Computed values

Q: What does r2SCAN+rVV10 give for iridium at the cadmium position in stannite-type Cu₂CdSiTe₄ (1 in every 4 substituted) (remark: doubtful: it includes the strain energy of another functional's geometry)?
A: The ΔE_sub is 2.27 eV.

Task: estimate the GAM result for Sb substituting for Cu in stannite Cu2ZnSiTe4 in I-42m (1 in 8).
Answer: ΔE_sub 2.36 eV

Task: estimate the DFT-HSE06 result for cadmium at the indium position (site 2 of 4) in In₄Al₄P₃As₅ in Cm, #8 (1 in every 8 substituted) (remark: doubtful: it includes the strain energy of another functional's geometry).
Answer: ΔE_sub 1.12 eV

Task: estimate the DFT-PBEsol result for iridium at the silicon position in hexagonal MoSi₂ (1 in every 18 substituted).
Answer: ΔE_sub 1.59 eV

Q: What does r2SCAN+rVV10 give for iron at the copper position in CoCuSn₄ in P4/mmm, #123 (1 in every 4 substituted)?
A: The ΔE_sub is 0.59 eV.

Task: estimate the DFT-HSE06 result for carbon at the nitrogen position (site 4 of 4) in HfZr₇N₈ in C2/m, #12 (1 in every 24 substituted).
Answer: ΔE_sub 1.08 eV

Task: estimate the DFT-r2SCAN result for zinc at the platinum position (next to 4 Cu and 8 Pt) in Pt₆CuSb in P4/mmm, #123 (1 in every 24 substituted).
Answer: ΔE_sub -0.96 eV

Task: estimate the r2SCAN+rVV10 result for gallium at the tungsten position in SrWO₄ in C2/c, #15 (1 in every 4 substituted).
Answer: ΔE_sub 9.12 eV

Task: estimate the DFT (LDA) result for gallium at the silicon position in HfWSi in Pnma, #62 (1 in every 8 substituted) (remark: doubtful: it includes the strain energy of another functional's geometry).
Answer: ΔE_sub 0.86 eV

Task: estimate the DFT-HSE06 result for lutetium at the calcium position in Ba₂CaAl₂P₄ in P1̄, #2 (1 in every 4 substituted).
Answer: ΔE_sub -0.24 eV

Q: What does DFT-r2SCAN give for iridium at the molybdenum position in 2H-MoTe₂ in P6₃/mmc, #194 (1 in every 8 substituted) (remark: doubtful: it includes the strain energy of another functional's geometry)?
A: The ΔE_sub is 1.56 eV.

Task: estimate the DFT-r2SCAN result for tin at the titanium position (site 2 of 3) in TiTaO₄ in Cmm2, #35 (1 in every 6 substituted).
Answer: ΔE_sub 5.35 eV

Task: estimate the DFT (LDA) result for lead at the tin position in CrSnO₂ in P6₃/mmc, #194 (1 in every 8 substituted) (remark: doubtful: it includes the strain energy of another functional's geometry).
Answer: ΔE_sub 0.45 eV

Q: What does DFT-PBEsol give for Li substituting for Cu (6-fold site) in CuFeSb in R-3m (1 in 8)?
A: The ΔE_sub is -0.33 eV.

Task: estimate the DFT-r2SCAN result for Se substituting for O (site 4 of 4) in NaFeSO4F in P-1 (1 in 16).
Answer: ΔE_sub 3.67 eV

Q: What does DFT-HSE06 give for phosphorus at the selenium position in tetragonal Cu₂CdGeSe₄ (1 in every 16 substituted) (remark: doubtful: it includes the strain energy of another functional's geometry)?
A: The ΔE_sub is 1.55 eV.

Q: What does DFT-r2SCAN give for gold at the cadmium position in CdSnP₂ chalcopyrite (1 in every 8 substituted)?
A: The ΔE_sub is 1.14 eV.

Task: estimate the DFT-PBEsol result for sulfur at the oxygen position (site 1 of 6) in CoI₂O₆ in P2₁, #4 (1 in every 24 substituted).
Answer: ΔE_sub 2.23 eV

Task: estimate the r2SCAN+SOC result for sodium at the calcium position in CaRhAl₅ in P4/mmm, #123 (1 in every 4 substituted).
Answer: ΔE_sub 1.51 eV

Q: What does r2SCAN+D4 give for Bi substituting for Te (site 1 of 2) in Cd3Hg3S4Te2 in P3m1 (1 in 6)?
A: The ΔE_sub is 1.26 eV.

Q: What does SevenNet-0 (machine-learned potential) give for carbon at the phosphorus position (site 2 of 2) in GaAl₆P₄As₃ in Imm2, #44 (1 in every 8 substituted)?
A: The ΔE_sub is 2.24 eV.

Q: What does DFT-r2SCAN give for carbon at the nitrogen position (next to 2 Ga, 3 Sc and 1 Y) in Y₃Sc₂GaN₆ in Cm, #8 (1 in every 18 substituted)?
A: The ΔE_sub is 3.17 eV.

Q: What does DFT-PBEsol give for sulfur at the oxygen position (next to 2 Si) in K2NiF4-type Ca₂SiO₄ in I4/mmm, #139 (1 in every 20 substituted)?
A: The ΔE_sub is 6.18 eV.

Q: What does DFT-PBEsol give for copper at the silver position (site 1 of 2) in Ag₂HgBr₂I₂ in C2, #5 (1 in every 10 substituted)?
A: The ΔE_sub is 0.13 eV.